LDA gives Mo₆AlGe (space group Pm-3, #200) (remark: doubtful) a mixing enthalpy with respect to Pm-3n Mo₃Ge and Pm-3n Mo₃Al of -10.53 meV/atom.